| compound | space group | system | method | average distance between Sr and its 12 nearest neighbours [Å] |
|---|---|---|---|---|
| BaSrZrTiO₆ | Pmm2 | superlattice with 2/2 periodicity | r2SCAN meta-GGA | 2.874 |